Calculated properties

Q: What does r²SCAN give for ZrCo3Si2 in P6/mmm?
A: The formation energy from the elements is -0.58 eV/atom.

Q: What does r²SCAN give for ordered Zr<sub>0.5</sub>Ti<sub>0.5</sub>N in R-3m, No. 166?
A: The partial DOS of Zr 4d states at E<sub>F</sub> per eV and Zr atom is 0.42, the partial DOS of Ti 3d states at E<sub>F</sub> per eV and Ti atom is 0.88 and the partial DOS of N 2p states at E<sub>F</sub> per eV and N atom is 0.11.

Task: estimate the r²SCAN+rVV10 shifted to the HSE06 gap result for C12H8Br2N4Ni in Fdd2.
Answer: n(0) 1.85, high-frequency dielectric constant 3.43, real refractive index (589 nm) 1.91, long-wavelength Δn 0.310, birefringence at 589 nm 0.348 and Abbe number 19

Task: estimate the r²SCAN result for RaCl2·H2O in Pnma.
Answer: formation energy from the elements -1.97 eV/atom

Q: What does r²SCAN+rVV10 give for BaZnGeSe<sub>4</sub> in Ama2, No. 40?
A: The m*<sub>h</sub>,b is 0.98 m_e, the m<sub>h</sub>* along a is 1.1 m_e and the hole effective mass along [001] is 1.2 m_e.

Task: estimate the r²SCAN+rVV10 shifted to the HSE06 gap result for Ba3Ce2ZrAs6 in C2/m.
Answer: n(0) 3.88, high-frequency dielectric constant 15.1, real refractive index (589 nm) 3.11, long-wavelength Δn 0.383, birefringence at 589 nm 0.180 and E<sub>onset</sub> (direct absorption, α = 1/μm) 1.04 eV

Q: What does r²SCAN give for MgZn3(CO3)4 in R-3?
A: The m<sub>e</sub>* (DOS) is 0.99 m_e, the 300 K effective density of conduction-band states N<sub>C</sub> is 2.5e+19 cm^-3, the splitting between the lowest and second-lowest conduction bands is 0.09 eV, the effective hole mass is 3.3 m_e, the density of states effective mass of holes is 13 m_e and the valence band effective density of states N<sub>v</sub> at room temperature is 1.1e+21 cm^-3.

Q: What does r²SCAN give for K<sub>2</sub>Ni<sub>2</sub>ZrS<sub>4</sub> in P-1, No. 2?
A: The mean atoms-in-molecules (AIM) basin volume for K is 19.9 Å3, the mean atoms-in-molecules (AIM) basin volume for Ni is 12.3 Å3, the mean atoms-in-molecules (AIM) basin volume for Zr is 12.6 Å3 and the mean atoms-in-molecules (AIM) basin volume for S is 26.4 Å3.